| formula | symmetry | system | functional | remark | result |
|---|---|---|---|---|---|
| Ti2InN | P6_3/mmc | point defect Sn_Ti, 1 in 16 | r2SCAN+SOC | - | mean density of states in a window of roughly ±0.4 eV centred on E_F 0.490 states/eV per atom |
| La2Pd3AuAs4 | P-4m2 | neutral O interstitial, 30-atom cell | r²SCAN | - | largest atomic shift in the host crystal 0.744 Å |
| Sc3Al2As3Se3 | Pmm2 | - | WC | - | effective mass of electrons 0.69 m₀ |
| Nb2Cr3Al | R-3m | point defect Cd_Al, 1 in 4 | r²SCAN | - | ΔE_sub 2.53 eV |
| Ti2Mo2N3 | I4/mmm | (100)-oriented surface, 4.2 Å film | PBEsol | - | surface energy per unit area 1.84 J/m^2 |
| NaAgGa2Te4 | I-42m | - | PBEsol | - | polycrystalline shear modulus in the Voigt-Reuss-Hill approximation 9.00 GPa; modulus of elasticity (Hill average) 24.99 GPa; elastic stiffness coefficient c11 43.11 GPa; elastic stiffness coefficient c12 34.28 GPa; elastic stiffness coefficient c13 31.26 GPa; elastic stiffness coefficient c33 58.79 GPa |
| In6N5As | Cm | point defect Va_N^0 (site 3 of 3), 36-atom cell, from the pure elements | HSE06 | doubtful: it includes the strain energy of another functional's geometry | defect formation energy 0.80 eV |
| NbNiB2 | Pnma | (001)-oriented surface, 12.2 Å film | PBEsol | - | workfunction 4.80 eV |
| MoV3Se8 | Pm | neutral V vacancy (site 1 of 3), 24-atom cell, from the pure elements | HSE06 | doubtful: it includes the strain energy of another functional's geometry | defect formation energy 4.48 eV |
| Ba2SrCaSe4 | P2/m | point defect Va_Se^0 (next to 3 Ba, 1 Ca and 2 Sr), 32-atom cell, from the pure elements | BLYP | doubtful: it includes the strain energy of another functional's geometry | defect formation energy 5.62 eV |
| Ti6Sn2O | P-3m1 | - | r2SCAN+rVV10 | - | mean density of states in a window of roughly ±0.4 eV centred on E_F 0.902 states/eV per atom |
| Ta3Nb3Mo2 | R-3m | - | HSE12+SOC | - | calculated band gap 0.00 eV |
| Sc6Zn4CdSi | Cmmm | - | MACE-MPA-0 (machine-learned potential) | - | incompressibility 64 GPa |
| TiPtSi | P6_3mc | - | r²SCAN | - | length of lattice vector a 4.119 Å; cell length c 6.271 Å |
| SrHg2In2 | I4/mmm | (100) surface, 4.6 Å film | SCAN+rVV10 | - | workfunction 3.99 eV |
| GaAl2N3 | - | (010) film, about 14 Å thick ({110} on the underlying cubic axes), with B for the outermost Al | PBEsol | - | conduction band minimum below the vacuum level 3.87 eV |
| Sr4AuZn3 | Pmm2 | point defect Va_Zn^0 (site 3 of 3), 32-atom cell, from the pure elements | optB88-vdW | doubtful: it includes the strain energy of another functional's geometry | defect formation energy 0.79 eV |
| InGa4As5 | I-4m2 | (100)-oriented surface, 4.1 Å film | r²SCAN | - | ionization energy 5.29 eV |
| delafossite ScCuO2 | R-3m | point defect Bi_Cu, 1 in 7 | mBJ | doubtful: differences from other cells or methods may come from unequal k-meshes, smearings or other settings | largest on-site spin moment 0.691 Bohr magnetons |
| Ta2MoSi2C5 | P3m1 | point defect Ga_Si (site 1 of 2), 1 in 8 | rev-vdW-DF2 | - | mean density of states in a window of roughly ±0.4 eV centred on E_F 0.407 states/eV per atom |
| B4P3Sb | I-42m | - | HSE06 | - | effective mass of electrons 0.30 m₀ |
| Cs4O5At | I4 | neutral Cs vacancy, 30-atom cell, from the pure elements | LDA | doubtful: it includes the strain energy of another functional's geometry | defect formation energy 3.42 eV |
| Co3Ag2Cu2 | R3m | (11-20) surface, 3.9 Å film | r²SCAN | - | workfunction 4.30 eV |
| NaBa2O6At | Fm-3m | - | r²SCAN | doubtful | m_h* (harmonic average over directions) 1.668 m₀ |